Calculated properties

| compound | space group | functional | result |
|---|---|---|---|
| Sc3O3N | P21/m, monoclinic | HSE06 | calculated least direct gap 2.47 eV; calculated band gap with spin-orbit coupling 2.43 eV |
| K2LiCuH4 | Fddd, orthorhombic | r2SCAN+SOC | valence spin splitting 0.00 meV; valence spin splitting coefficient α 0.00 eV Å; conduction spin splitting 0.00 meV; conduction spin splitting coefficient α 0.00 eV Å |